Computed values

Mn at the Σ3 (112)[1-10] symmetric tilt grain boundary in fcc Ir, substituting for Ir, 1.38 solute atoms per nm² by PBEsol + Landauer transport (remark: the same calculation in r2SCAN missed its lab check on pure metals' clean boundaries; what a magnetic solute adds depends strongly on the functional; may not be converged) → AR_↑ 1.17 fΩ m², spin-down specific resistance 1.27 fΩ m²